Q: What does rSCAN give for MgZrN$_{2}$ in R$\bar{3}$m (external pressure of 5 GPa)?
A: The average volume per atom is 11 A^3/atom.

Q: What does MS-PBEl give for Ag$_{2}$Cu$_{2}$TiSe$_{4}$ in I$\bar{4}$2m (remark: doubtful: it includes the strain energy of another functional's geometry)?
A: The E$_{f}$ is -0.4 eV atom⁻¹.